DFT results

Compound & Space group & Theory & Bulk modulus K [GPa] \\
\hline
Mo$_{2}$AlC MAX phase & P6$_{3}$/mmc, #194 & DFT (PBEsol) & 209 \\
monoclinic BaAlBO$_{4}$ & C2, #5 & r2SCAN meta-GGA & 51 \\
orthorhombic Fe$_{3}$Pt$_{13}$ intermetallic & Amm2, #38 & r2SCAN meta-GGA & 245 \\
MgPt2Al & P4/mmm & r2SCAN meta-GGA & 160 \\